First-principles data

r²SCAN+rVV10 run on Pd2HgTe3 (space group P-3m1, no. 164) finished: volume = 24.5 Å^3/atom
r2SCAN meta-GGA run on Mo2BC (molybdenum boron carbide) (space group Cmcm, no. 63) finished: volume = 10.3 Å^3/atom